Compound & Space group & Theory & Remark & Mixing enthalpy with respect to F$\bar{4}$3m KNaSe and F$\bar{4}$3m CsNaSe [meV per atom] \\
\hline
Cs$_{3}$KNa$_{4}$Se$_{4}$ & #215 & PBEsol+D3 & doubtful: the cell and its end members may not have kept one structure & 5.551 \\